Simulation summary

Li₅TlO₄ (#137) by r²SCAN => mean Bader charge (Li) 0.88 e, mean Bader charge (Tl) 1.38 e, mean Bader charge (O) -1.45 e
PbCr5S8 (C2/m) by r²SCAN => mean Bader charge (Pb) 0.76 e, mean Bader charge (Cr) 1.39 e, mean Bader charge (S) -0.96 e
Ba₂Pd₂Cu₁₅ (#166) by r²SCAN => mean Bader charge (Ba) 1.17 e, mean Bader charge (Pd) -0.37 e, mean Bader charge (Cu) -0.11 e
RbNiPaSe₃ (#63) by r2SCAN+rVV10 => mean Bader charge (Rb) 0.81 e, mean Bader charge (Ni) 0.14 e, mean Bader charge (Pa) 2.05 e, mean Bader charge (Se) -1.00 e
PuSnBr₅ (#11) by r2SCAN+rVV10 => mean Bader charge (Pu) 1.91 e, mean Bader charge (Sn) 1.20 e, mean Bader charge (Br) -0.62 e
Ca₂Pt₃Si (#166) by r²SCAN => mean Bader charge (Ca) 1.38 e, mean Bader charge (Pt) -1.07 e, mean Bader charge (Si) 0.47 e
La₆Bi₃Sb₂Te (#12) by r2SCAN+rVV10 => mean Bader charge (La) 1.57 e, mean Bader charge (Bi) -1.57 e, mean Bader charge (Sb) -1.66 e, mean Bader charge (Te) -1.36 e
Ba2GeBi5 (I4mm) by r2SCAN+rVV10 => mean Bader charge (Ba) 1.27 e, mean Bader charge (Ge) -0.28 e, mean Bader charge (Bi) -0.45 e